formula & system & functional & remark & ΔE_pot at 190.18 fs [eV] & ΔE_pot at 238.18 fs [eV] & ΔE_pot at 293.65 fs [eV] & ΔE_pot at 350.63 fs [eV] & ΔE_pot at 409.58 fs [eV] \\
\hline
amorphous HfO2 with 6.7 OH per nm², then modified (OH replaced by Cl: 1.7 per nm²) & recoil ejection of HfCl from the surface, kick along the outward normal to the group HfCl as a whole with ligands that it shared with its neighbours, which has 6 Hf-O and 1 Cl-Hf bonds to the surface and whose Hf lies 3.57 Å below the highest atom, 1.19 nm² cell at 0 K, one trajectory after a recoil of 13.71 eV & r²SCAN molecular dynamics & may be off, as the trajectory didn't conserve energy well; a learned potential made the glass & 9.88 & 9.88 & 9.19 & 9.38 & 9.62 \\